Calculated properties

amorphous InGaZnO4 quenched at 270 K/ps, O atom (bonded to 2 Ga and 1 Zn; 3.74 Å from the defect) at interstitial H (charge +1; as a hydroxyl; nearest metals Ga at 2.3 Å, Ga at 2.7 Å, Zn at 2.7 Å, In at 2.8 Å and Zn at 3.0 Å) by r2SCAN (remark: such values missed their lab check; a learned potential made the glass) → ¹⁷O QCC (C_Q) 4.24 MHz, quadrupolar asymmetry 0.74